DFT results

| Crystal | System | Method | Remark | Initial-state contribution to the O 1s binding energy shift from the average over O atoms in the defect-free film [eV] | Initial-state O 1s core-level binding energy shift relative to the same atom in the defect-free structure [eV] |
|---|---|---|---|---|---|
| amorphous InGaZnO4 of low density (5.24 g/cm³) | O atom (bonded to 1 Ga and 2 Zn; 2.95 Å from the defect) at an O vacancy (charge +2; the missing O was bonded to 1 In, 1 Ga and 1 Zn; nearest metals Zn at 2.2 Å, Ga at 3.0 Å, Zn at 3.4 Å, In at 3.4 Å and Zn at 3.4 Å) | r²SCAN | not checked against measurements; a learned potential made the glass; the structure isn't a minimum in HSE06; includes a lasting rearrangement of the glass; without the cell's charged background, about 0.2 eV higher per unit of positive charge; with the core hole its sign may differ | -0.23 | 0.15 |